Simulation summary

Ru adatom bearing a cyclic CH₂CHCHCHCHCH ligand on Ru(10-15)
functional: rev-vdW-DF2
shortest Ru(adsorbate)–Ru(surface) bond length: 2.48 Å
d_min(C–Ru), adsorbate C to surface Ru: 2.20 Å
longest C-C bond length in the adsorbate: 1.52 Å
length of the Ru–C bond in the adsorbed state: 2.09 Å